Sc in place of Al paired with Sc in place of Al at the 180° domain wall on (10-10) in wurtzite AlN, the zigzag inversion boundary IDB*, charge 0, defect at (0.333, 0.667, 0) and (0.333, -0.333, 0) of the non-polar parent's cell, one defect per 93 Å² of wall, wall moving held flat / r2SCAN on r2SCAN+rVV10 geometries (remark: not checked against measurements) / activation energy for the domain wall to step through the defect (easier direction): 3.003 eV / barrier to the wall stepping through the defect in the less favorable direction: 3.192 eV / maximum cumulative energy rise as the domain wall passes the defect, easier direction: 3.198 eV / ΔE$_{barrier}$ for the DW to pass the defect, overall, harder direction: 3.235 eV / DW migration barrier, defect-free, same wall area: 3.110 eV
Ge in place of Al at the 180° domain wall on (11-20) in wurtzite AlN, the armchair inversion boundary, charge +1, one defect per 107 Å² of wall, wall moving held flat / HSE06 on r2SCAN+rVV10 geometries (remark: not checked against measurements; uncorrected for its images' field, which can attract the wall) / activation energy for the domain wall to step through the defect (easier direction): 2.265 eV / barrier to the wall stepping through the defect in the less favorable direction: 2.265 eV / maximum cumulative energy rise as the domain wall passes the defect, easier direction: 2.341 eV / ΔE$_{barrier}$ for the DW to pass the defect, overall, harder direction: 2.342 eV
S on the N site at the 180° domain boundary on the (10$\bar{1}$0) plane in wurtzite AlN, the zigzag inversion boundary IDB*, charge +1, one defect per 93 Å² of wall, wall moving held flat / HSE06 on r2SCAN+rVV10 geometries (remark: not checked against measurements; uncorrected for its images' field, which can attract the wall) / activation energy for the domain wall to step through the defect (easier direction): 3.428 eV / barrier to the wall stepping through the defect in the less favorable direction: 3.602 eV / maximum cumulative energy rise as the domain wall passes the defect, easier direction: 3.670 eV / ΔE$_{barrier}$ for the DW to pass the defect, overall, harder direction: 3.747 eV
Fe on the Ga site at the 180° domain boundary on the (10$\bar{1}$0) plane in wurtzite GaN, the zigzag inversion boundary IDB*, charge 0, one defect per 99 Å² of wall, wall moving held flat / r2SCAN on r2SCAN+rVV10 geometries (remark: not checked against measurements) / activation energy for the domain wall to step through the defect (easier direction): 3.223 eV / barrier to the wall stepping through the defect in the less favorable direction: 3.287 eV / maximum cumulative energy rise as the domain wall passes the defect, easier direction: 3.490 eV / ΔE$_{barrier}$ for the DW to pass the defect, overall, harder direction: 3.494 eV / DW migration barrier, defect-free, same wall area: 3.418 eV
paired Sc_Al and O_N substituents at the 180° DW on (21$\bar{3}$0) in wz-AlN, an IDB* with a kink every 2½ cells, whose step moves those kinks, charge +1, defect at (0.333, 0.667, 0) and (0.333, 0.667, -0.5) of the non-polar parent's cell, one defect per 82 Å² of wall / r2SCAN on r2SCAN+rVV10 geometries (remark: not checked against measurements; uncorrected for its images' field, which can attract the wall) / activation energy for the domain wall to step through the defect (easier direction): 0.622 eV / barrier to the wall stepping through the defect in the less favorable direction: 0.785 eV / maximum cumulative energy rise as the domain wall passes the defect, easier direction: 1.242 eV / ΔE$_{barrier}$ for the DW to pass the defect, overall, harder direction: 1.400 eV
Si_Hf–V_O pair at the 180° (010) DW in polar o-phase Hf$_{0.5}$Zr$_{0.5}$O$_2$ (Pca2_1), with the tetragonal pattern reversed and the polar layers in register, which is locally Pbca, cations ordered in planes that alternate along c, charge 0, defect at (0, 0, 0) and (0.25, -0.25, 0.25) of the non-polar parent's cell, 3-fold O site, one defect per 53 Å² of wall, wall moving with oxygen crossing the cation plane / HSE06 on r2SCAN+rVV10 geometries (remark: not checked against measurements; the defect partly reverses its neighbours; a lower path may be missing; an upper bound) / activation energy for the domain wall to step through the defect (easier direction): 0.433 eV / barrier to the wall stepping through the defect in the less favorable direction: 1.005 eV / maximum cumulative energy rise as the domain wall passes the defect, easier direction: 1.782 eV / ΔE$_{barrier}$ for the DW to pass the defect, overall, harder direction: 1.783 eV
Zn on the Ga site at the 180° domain boundary on the (10$\bar{1}$0) plane in wurtzite GaN, the zigzag inversion boundary IDB*, charge -1, one defect per 99 Å² of wall, wall moving held flat / HSE06 on r2SCAN+rVV10 geometries (remark: not checked against measurements; uncorrected for its images' field, which can attract the wall) / activation energy for the domain wall to step through the defect (easier direction): 3.404 eV / barrier to the wall stepping through the defect in the less favorable direction: 3.592 eV / maximum cumulative energy rise as the domain wall passes the defect, easier direction: 3.558 eV / ΔE$_{barrier}$ for the DW to pass the defect, overall, harder direction: 3.592 eV
vacancy on the O sublattice at the 180° ferroelectric domain wall on (010) in polar orthorhombic (Pca2₁) HfO$_2$, with the tetragonal pattern reversed and the polar layers in register, which is locally Pbca, charge +2, defect at (0.25, 0.75, 0.25) of the non-polar parent's cell, 3-fold O site, one defect per 53 Å² of wall, wall moving with oxygen staying in its cation tetrahedron / LDA on r2SCAN+rVV10 geometries (remark: not checked against measurements; the top may be too high, as the path runs back on itself; uncorrected for its images' field, which can attract the wall) / activation energy for the domain wall to step through the defect (easier direction): 0.529 eV / barrier to the wall stepping through the defect in the less favorable direction: 0.629 eV / maximum cumulative energy rise as the domain wall passes the defect, easier direction: 1.975 eV / ΔE$_{barrier}$ for the DW to pass the defect, overall, harder direction: 1.975 eV
Ta in place of Ga at the 180° domain wall on (21-30) in wurtzite GaN, an IDB* with a kink every 2½ cells, whose step moves those kinks, charge +2, one defect per 87 Å² of wall / LDA on r2SCAN+rVV10 geometries (remark: not checked against measurements; uncorrected for its images' field, which can attract the wall) / activation energy for the domain wall to step through the defect (easier direction): 0.661 eV / barrier to the wall stepping through the defect in the less favorable direction: 0.666 eV / maximum cumulative energy rise as the domain wall passes the defect, easier direction: 1.349 eV / ΔE$_{barrier}$ for the DW to pass the defect, overall, harder direction: 1.349 eV
Ce_Hf at the 180° domain wall on (010) in polar orthorhombic HfO$_2$ (space group Pca2_1), with the tetragonal pattern kept and the polar layers in register, charge 0, defect at (0, 0, 0) of the non-polar parent's cell, one defect per 53 Å² of wall, wall moving with oxygen staying in its cation tetrahedron / r2SCAN+rVV10 (remark: not checked against measurements) / activation energy for the domain wall to step through the defect (easier direction): 0.042 eV / barrier to the wall stepping through the defect in the less favorable direction: 0.343 eV / maximum cumulative energy rise as the domain wall passes the defect, easier direction: 0.530 eV / ΔE$_{barrier}$ for the DW to pass the defect, overall, harder direction: 0.561 eV / DW migration barrier, defect-free, same wall area: 0.264 eV
vacancy on the O sublattice at the 180° ferroelectric domain wall on (010) in polar orthorhombic (Pca2₁) Hf$_{0.5}$Zr$_{0.5}$O$_2$, with the tetragonal pattern reversed and the polar layers in register, which is locally Pbca, cations ordered in planes that alternate along c, charge +1, defect at (0.25, 0.75, 0.25) of the non-polar parent's cell, 3-fold O site, one defect per 53 Å² of wall, wall moving with oxygen crossing the cation plane / HSE06 on r2SCAN+rVV10 geometries (remark: not checked against measurements; an electronic state is unsure; uncorrected for its images' field, which can attract the wall) / activation energy for the domain wall to step through the defect (easier direction): 0.845 eV / barrier to the wall stepping through the defect in the less favorable direction: 0.951 eV / maximum cumulative energy rise as the domain wall passes the defect, easier direction: 1.001 eV / ΔE$_{barrier}$ for the DW to pass the defect, overall, harder direction: 1.002 eV
proton sitting on O at the 180° domain wall parallel to (100) in the polar orthorhombic Pca2₁ phase of ZrO$_2$, with the tetragonal pattern reversed and the polar layers in register, charge +1, defect at (0.25, 0.75, 0.25) of the non-polar parent's cell, 3-fold O site, one defect per 51 Å² of wall, wall moving with oxygen crossing the cation plane / LDA on r2SCAN+rVV10 geometries (remark: not checked against measurements; uncorrected for its images' field, which can attract the wall) / activation energy for the domain wall to step through the defect (easier direction): 0.000 eV / barrier to the wall stepping through the defect in the less favorable direction: 0.179 eV / maximum cumulative energy rise as the domain wall passes the defect, easier direction: 0.421 eV / ΔE$_{barrier}$ for the DW to pass the defect, overall, harder direction: 0.436 eV
Al_Zr–V_O pair at the 180° (010) DW in polar o-phase ZrO$_2$ (Pca2_1), with the tetragonal pattern reversed and the polar layers in register, which is locally Pbca, charge +1, defect at (0, 0, 0) and (0.25, -0.25, 0.25) of the non-polar parent's cell, 3-fold O site, one defect per 54 Å² of wall, wall moving with oxygen crossing the cation plane / r2SCAN on r2SCAN+rVV10 geometries (remark: not checked against measurements; a lower path may be missing; uncorrected for its images' field, which can attract the wall) / activation energy for the domain wall to step through the defect (easier direction): 0.816 eV / barrier to the wall stepping through the defect in the less favorable direction: 0.915 eV / maximum cumulative energy rise as the domain wall passes the defect, easier direction: 0.941 eV / ΔE$_{barrier}$ for the DW to pass the defect, overall, harder direction: 0.941 eV
wurtzite AlN with a nitrogen vacancy at a 180° domain wall on the (21$\bar{3}$0) plane, an IDB* with a kink every 2½ cells, whose step moves those kinks, charge +1, one defect per 123 Å² of wall / r2SCAN on r2SCAN+rVV10 geometries (remark: not checked against measurements; uncorrected for its images' field, which can attract the wall) / activation energy for the domain wall to step through the defect (easier direction): 0.928 eV / barrier to the wall stepping through the defect in the less favorable direction: 0.930 eV / maximum cumulative energy rise as the domain wall passes the defect, easier direction: 1.748 eV / ΔE$_{barrier}$ for the DW to pass the defect, overall, harder direction: 1.748 eV
Mg in place of Ti paired with a vacancy of O at the 180° domain wall on (100) in tetragonal BaTiO3, with a and b clamped to SrTiO3, charge 0, defect at (0.5, 0.5, 0.5) and (0.5, 0.5, 0) of the non-polar parent's cell, one defect per 65 Å² of wall, wall moving held flat / PBEsol on r2SCAN+rVV10 geometries (remark: not checked against measurements; the defect partly reverses its neighbours) / activation energy for the domain wall to step through the defect (easier direction): 0.127 eV / barrier to the wall stepping through the defect in the less favorable direction: 0.137 eV / maximum cumulative energy rise as the domain wall passes the defect, easier direction: 0.340 eV / ΔE$_{barrier}$ for the DW to pass the defect, overall, harder direction: 0.371 eV
P on the N site at the 180° domain boundary on the (10$\bar{1}$0) plane in wurtzite AlN, the zigzag inversion boundary IDB*, charge 0, one defect per 93 Å² of wall, wall moving held flat / HSE06 on r2SCAN+rVV10 geometries (remark: not checked against measurements) / activation energy for the domain wall to step through the defect (easier direction): 3.268 eV / barrier to the wall stepping through the defect in the less favorable direction: 3.293 eV / maximum cumulative energy rise as the domain wall passes the defect, easier direction: 3.411 eV / ΔE$_{barrier}$ for the DW to pass the defect, overall, harder direction: 3.441 eV / DW migration barrier, defect-free, same wall area: 3.071 eV
N_O at the 180° domain wall on (100) in polar orthorhombic HfO$_2$ (space group Pca2_1), with the tetragonal pattern reversed and the polar layers in register, charge -1, defect at (0.25, 0.25, 0.25) of the non-polar parent's cell, 4-fold O site, one defect per 51 Å² of wall, wall moving with oxygen crossing the cation plane / r2SCAN on r2SCAN+rVV10 geometries (remark: not checked against measurements; uncorrected for its images' field, which can attract the wall) / activation energy for the domain wall to step through the defect (easier direction): 0.047 eV / barrier to the wall stepping through the defect in the less favorable direction: 0.183 eV / maximum cumulative energy rise as the domain wall passes the defect, easier direction: 0.252 eV / ΔE$_{barrier}$ for the DW to pass the defect, overall, harder direction: 0.253 eV
Zr_Hf at the 180° domain wall on (010) in polar orthorhombic HfO$_2$ (space group Pca2_1), with the tetragonal pattern reversed and the polar layers in register, which is locally Pbca, charge 0, defect at (0, 0, 0) of the non-polar parent's cell, one defect per 53 Å² of wall, wall moving with oxygen staying in its cation tetrahedron / r2SCAN+rVV10 (remark: not checked against measurements) / activation energy for the domain wall to step through the defect (easier direction): 2.111 eV / barrier to the wall stepping through the defect in the less favorable direction: 2.117 eV / maximum cumulative energy rise as the domain wall passes the defect, easier direction: 2.125 eV / ΔE$_{barrier}$ for the DW to pass the defect, overall, harder direction: 2.126 eV / DW migration barrier, defect-free, same wall area: 2.124 eV
B on the Al site at the 180° domain boundary on the (10$\bar{1}$0) plane in wurtzite AlN, the zigzag inversion boundary IDB*, at +2% biaxial strain across the polar axis, charge 0, one defect per 93 Å² of wall, wall moving held flat / r2SCAN on r2SCAN+rVV10 geometries (remark: not checked against measurements) / activation energy for the domain wall to step through the defect (easier direction): 2.375 eV / barrier to the wall stepping through the defect in the less favorable direction: 2.402 eV / maximum cumulative energy rise as the domain wall passes the defect, easier direction: 2.639 eV / ΔE$_{barrier}$ for the DW to pass the defect, overall, harder direction: 2.639 eV / DW migration barrier, defect-free, same wall area: 2.541 eV
a vacancy of Al paired with O in place of N at the 180° domain wall on (11-20) in wurtzite AlN, the armchair inversion boundary, charge -2, defect at (0.333, 0.667, 0) and (0.333, 0.667, -0.5) of the non-polar parent's cell, one defect per 107 Å² of wall, wall moving held flat / r2SCAN+rVV10 (remark: not checked against measurements; the defect partly reverses its neighbours; uncorrected for its images' field, which can attract the wall) / activation energy for the domain wall to step through the defect (easier direction): 0.896 eV / barrier to the wall stepping through the defect in the less favorable direction: 1.257 eV / maximum cumulative energy rise as the domain wall passes the defect, easier direction: 2.311 eV / ΔE$_{barrier}$ for the DW to pass the defect, overall, harder direction: 3.181 eV
La_Hf–V_O pair at the 180° (010) DW in polar o-phase HfO$_2$ (Pca2_1), with the tetragonal pattern reversed and the polar layers in register, which is locally Pbca, charge +1, defect at (0, 0, 0) and (-0.25, -0.25, -0.25) of the non-polar parent's cell, 3-fold O site, one defect per 53 Å² of wall, wall moving with oxygen crossing the cation plane / HSE06 on r2SCAN+rVV10 geometries (remark: not checked against measurements; the defect changes its form as the wall passes; a layer can be half reversed, so the wall's places are only nominal; uncorrected for its images' field, which can attract the wall) / activation energy for the domain wall to step through the defect (easier direction): 0.774 eV / barrier to the wall stepping through the defect in the less favorable direction: 1.967 eV / maximum cumulative energy rise as the domain wall passes the defect, easier direction: 1.051 eV / ΔE$_{barrier}$ for the DW to pass the defect, overall, harder direction: 2.203 eV
Mn on the Al site at the 180° domain boundary on the (10$\bar{1}$0) plane in wurtzite AlN, the zigzag inversion boundary IDB*, charge -1, one defect per 93 Å² of wall, wall moving held flat / LDA on r2SCAN+rVV10 geometries (remark: not checked against measurements; uncorrected for its images' field, which can attract the wall) / activation energy for the domain wall to step through the defect (easier direction): 2.861 eV / barrier to the wall stepping through the defect in the less favorable direction: 3.083 eV / maximum cumulative energy rise as the domain wall passes the defect, easier direction: 3.109 eV / ΔE$_{barrier}$ for the DW to pass the defect, overall, harder direction: 3.118 eV
H⁺ bonded to N at the 180° (21$\bar{3}$0) domain wall in wurtzite AlN, an IDB* with a kink every 2½ cells, whose step moves those kinks, charge +1, one defect per 82 Å² of wall / LDA on r2SCAN+rVV10 geometries (remark: not checked against measurements; the defect partly reverses its neighbours; uncorrected for its images' field, which can attract the wall) / activation energy for the domain wall to step through the defect (easier direction): 0.736 eV / barrier to the wall stepping through the defect in the less favorable direction: 0.739 eV / maximum cumulative energy rise as the domain wall passes the defect, easier direction: 1.573 eV / ΔE$_{barrier}$ for the DW to pass the defect, overall, harder direction: 1.664 eV
Fe in place of Ti paired with a vacancy of O at the 180° domain wall on (100) in tetragonal PbTiO3, with a and b clamped to SrTiO3, charge +1, defect at (0.5, 0.5, 0.5) and (0, 0.5, 0.5) of the non-polar parent's cell, one defect per 65 Å² of wall, wall moving held flat / r2SCAN on r2SCAN+rVV10 geometries (remark: not checked against measurements; uncorrected for its images' field, which can attract the wall) / activation energy for the domain wall to step through the defect (easier direction): 0.094 eV / barrier to the wall stepping through the defect in the less favorable direction: 0.354 eV / maximum cumulative energy rise as the domain wall passes the defect, easier direction: 0.675 eV / ΔE$_{barrier}$ for the DW to pass the defect, overall, harder direction: 0.676 eV
Gd in place of Hf at the 180° domain wall on (010) in polar orthorhombic (Pca21) HfO2, with the tetragonal pattern kept and the polar layers in register, charge -1, defect at (0, 0, 0) of the non-polar parent's cell, one defect per 53 Å² of wall, wall moving with oxygen staying in its cation tetrahedron / r2SCAN on r2SCAN+rVV10 geometries (remark: not checked against measurements; uncorrected for its images' field, which can attract the wall) / activation energy for the domain wall to step through the defect (easier direction): 0.045 eV / barrier to the wall stepping through the defect in the less favorable direction: 0.268 eV / maximum cumulative energy rise as the domain wall passes the defect, easier direction: 0.437 eV / ΔE$_{barrier}$ for the DW to pass the defect, overall, harder direction: 0.493 eV
N_O at the 180° domain wall on (100) in polar orthorhombic ZrO$_2$ (space group Pca2_1), with the tetragonal pattern reversed and the polar layers in register, charge -1, defect at (0.25, 0.25, 0.25) of the non-polar parent's cell, 4-fold O site, one defect per 51 Å² of wall, wall moving with oxygen crossing the cation plane / LDA on r2SCAN+rVV10 geometries (remark: not checked against measurements; uncorrected for its images' field, which can attract the wall) / activation energy for the domain wall to step through the defect (easier direction): 0.057 eV / barrier to the wall stepping through the defect in the less favorable direction: 0.200 eV / maximum cumulative energy rise as the domain wall passes the defect, easier direction: 0.252 eV / ΔE$_{barrier}$ for the DW to pass the defect, overall, harder direction: 0.254 eV
Cd on the Al site at the 180° domain boundary on the (10$\bar{1}$0) plane in wurtzite AlN, the zigzag inversion boundary IDB*, charge -1, one defect per 93 Å² of wall, wall moving held flat / r2SCAN+rVV10 (remark: not checked against measurements; uncorrected for its images' field, which can attract the wall) / activation energy for the domain wall to step through the defect (easier direction): 3.285 eV / barrier to the wall stepping through the defect in the less favorable direction: 3.578 eV / maximum cumulative energy rise as the domain wall passes the defect, easier direction: 3.564 eV / ΔE$_{barrier}$ for the DW to pass the defect, overall, harder direction: 3.613 eV
Ca on the Ga site at the 180° domain boundary on the (10$\bar{1}$0) plane in wurtzite GaN, the zigzag inversion boundary IDB*, charge -1, one defect per 99 Å² of wall, wall moving held flat / r2SCAN+rVV10 (remark: not checked against measurements; uncorrected for its images' field, which can attract the wall) / activation energy for the domain wall to step through the defect (easier direction): 3.375 eV / barrier to the wall stepping through the defect in the less favorable direction: 3.771 eV / maximum cumulative energy rise as the domain wall passes the defect, easier direction: 3.738 eV / ΔE$_{barrier}$ for the DW to pass the defect, overall, harder direction: 3.771 eV
Mg in place of Ga at the 180° domain wall on (21-30) in wurtzite GaN, an IDB* with a kink every 2½ cells, whose step moves those kinks, charge -1, one defect per 87 Å² of wall / LDA on r2SCAN+rVV10 geometries (remark: not checked against measurements; uncorrected for its images' field, which can attract the wall) / activation energy for the domain wall to step through the defect (easier direction): 1.053 eV / barrier to the wall stepping through the defect in the less favorable direction: 1.056 eV / maximum cumulative energy rise as the domain wall passes the defect, easier direction: 1.239 eV / ΔE$_{barrier}$ for the DW to pass the defect, overall, harder direction: 1.304 eV
Y in place of Al at the 180° domain wall on (21-30) in wurtzite AlN, an IDB* with a kink every 2½ cells, whose step moves those kinks, charge 0, one defect per 82 Å² of wall / PBEsol on r2SCAN+rVV10 geometries (remark: not checked against measurements) / activation energy for the domain wall to step through the defect (easier direction): 0.722 eV / barrier to the wall stepping through the defect in the less favorable direction: 0.752 eV / maximum cumulative energy rise as the domain wall passes the defect, easier direction: 1.086 eV / ΔE$_{barrier}$ for the DW to pass the defect, overall, harder direction: 1.118 eV / DW migration barrier, defect-free, same wall area: 0.940 eV
Si on the Al site at the 180° domain boundary on the (11$\bar{2}$0) plane in wurtzite AlN, the armchair inversion boundary, charge +1, one defect per 107 Å² of wall, wall moving held flat / PBEsol on r2SCAN+rVV10 geometries (remark: not checked against measurements; uncorrected for its images' field, which can attract the wall) / activation energy for the domain wall to step through the defect (easier direction): 2.417 eV / barrier to the wall stepping through the defect in the less favorable direction: 2.417 eV / maximum cumulative energy rise as the domain wall passes the defect, easier direction: 2.427 eV / ΔE$_{barrier}$ for the DW to pass the defect, overall, harder direction: 2.428 eV
Fe on the Al site at the 180° domain boundary on the (11$\bar{2}$0) plane in wurtzite AlN, the armchair inversion boundary, charge 0, one defect per 107 Å² of wall, wall moving held flat / LDA on r2SCAN+rVV10 geometries (remark: not checked against measurements) / activation energy for the domain wall to step through the defect (easier direction): 1.854 eV / barrier to the wall stepping through the defect in the less favorable direction: 1.854 eV / maximum cumulative energy rise as the domain wall passes the defect, easier direction: 2.018 eV / ΔE$_{barrier}$ for the DW to pass the defect, overall, harder direction: 2.027 eV / DW migration barrier, defect-free, same wall area: 1.946 eV